According to GGA-PBEsol, Br2FrK2ORb (space group I4mm) (remark: without LO-TO splitting) has a highest zone-center phonon of 256 cm⁻¹.

According to GGA-PBEsol, PbS4Sn2Zn (space group Cm) (remark: without LO-TO splitting) has a highest zone-center phonon of 313 cm⁻¹.

At the HSE level, ZrMoSi2 (space group P21/m) (remark: without LO-TO splitting) shows a highest zone-center phonon of 449 cm⁻¹.

According to PET-OMat-S (machine-learned potential), atokite (Pd3Sn) (ε_biax = +3.6% in the (001) plane, all other strains zero) (remark: without LO-TO splitting) has a highest zone-center phonon of 161 cm⁻¹.

At the GGA-PBEsol level, As2Cu4Sr (space group R-3m) (remark: without LO-TO splitting) shows a highest zone-center phonon of 210 cm⁻¹.

According to r²SCAN, ordered Cs1.5K0.5Te (space group P-4m2) (remark: without LO-TO splitting) has a highest zone-center phonon of 89 cm⁻¹.

According to GGA-PBEsol, AlInMgTe4 (space group I-4) (+2% [100] uniaxial strain, lateral dimensions fixed) (remark: without LO-TO splitting) has a highest zone-center phonon of 315 cm⁻¹.

According to GGA-PBEsol, K3RbI4 (space group Cmmm) (remark: without LO-TO splitting) has a highest zone-center phonon of 121 cm⁻¹.

According to PBEsol+D3(BJ), S2Sb (space group C2/m) (remark: without LO-TO splitting) has a highest zone-center phonon of 459 cm⁻¹.

According to SevenNet-0 (machine-learned potential), AsBe2PSr (space group I4mm) (remark: without LO-TO splitting) has a highest zone-center phonon of 512 cm⁻¹.

At the r²SCAN level, CoNi2 (space group I4/mmm) ((001) plane strained biaxially by +0.5%) (remark: without LO-TO splitting) shows a highest zone-center phonon of 287 cm⁻¹.

At the DFT-LDA level, AlCa2Zn2 (space group Immm) (remark: without LO-TO splitting) shows a highest zone-center phonon of 318 cm⁻¹.

According to r²SCAN, Cu2ZnZr (space group Fm-3m) (remark: without LO-TO splitting) has a highest zone-center phonon of 224 cm⁻¹.

According to PBE0, IrNaTe2 (space group P63/mmc) (remark: without LO-TO splitting) has a highest zone-center phonon of 192 cm⁻¹.

According to HSE, AlGaNP (space group P-4m2) (remark: without LO-TO splitting) has a highest zone-center phonon of 623 cm⁻¹.

According to GGA-PBEsol, AuSn2Sb (space group R-3m) (remark: without LO-TO splitting) has a highest zone-center phonon of 117 cm⁻¹.

At the HSE level, Ge2Pb2STe3 (space group R3m) (ε_biax = +3.6% in the (0001) plane, all other strains zero) (remark: without LO-TO splitting) shows a highest zone-center phonon of 190 cm⁻¹.

At the GGA-PBEsol level, K2NiF4-type Ca2O4Si (space group I4/mmm) (remark: without LO-TO splitting) shows a highest zone-center phonon of 737 cm⁻¹.

According to GGA-PBEsol, Cd4HgS5 (space group R3m) (at 8 GPa) (remark: without LO-TO splitting) has a highest zone-center phonon of 340 cm⁻¹.

According to HSE06+D3, LaPtI (space group P-3m1) (+2.25% biaxial strain in the (0001) plane) (remark: without LO-TO splitting) has a highest zone-center phonon of 164 cm⁻¹.

At the PBEsol+D3 level, F (space group Fmmm) (pressurized to 2 GPa) (remark: without LO-TO splitting) shows a highest zone-center phonon of 994 cm⁻¹.

According to GGA-PBEsol, CaCl6Rh (space group R-3m) (remark: without LO-TO splitting) has a highest zone-center phonon of 334 cm⁻¹.

At the GGA-PBEsol level, Lu2O4Sr (space group Fd-3m) (remark: without LO-TO splitting) shows a highest zone-center phonon of 580 cm⁻¹.

According to CHGNet 0.3.0 (machine-learned potential), Cu3Ir4 (space group R3) (pressurized to 10 GPa) (remark: without LO-TO splitting) has a highest zone-center phonon of 203 cm⁻¹.